crystal, case, functional, remark, "surface binding energy of the solute relative to a substitutional site in bulk Cu, negative for binding, at the most stable site on either fracture surface [eV]"
Zr segregant at the Σ11 (332)[11̄0] STGB in fcc Cu, A = 1.20 nm² per solute, DFT (r2SCAN), not checked against measurements, -0.52